DFT results

Calculations on monoclinic C₇H₄F₂Se (P2₁/m) with HISS+SOC (remark: doubtful) yield a hole conductivity effective mass (directional harmonic mean) of 1.318 m₀. Calculations on Sr3MgFe2O9 (P-3m1) (-1.5% biaxial strain in the (0001) plane) with SOGGA11 yield a hole conductivity effective mass (directional harmonic mean) of 1.290 m₀ and a max. atomic spin moment ms of 2.156 μ_B. With SOGGA, we obtain for monoclinic Tl₂Li₂SiS₆ (Cc) a hole conductivity effective mass (directional harmonic mean) of 1.068 m₀. Calculations on orthorhombic ordered NaGaSe₀.₅Te₁.₅ (Fmm2) (ε_biax = -2.4% in the (010) plane) with DFT (LDA) (remark: doubtful: the gap is so narrow that the bands may be inverted) yield a hole conductivity effective mass (directional harmonic mean) of 0.454 m₀.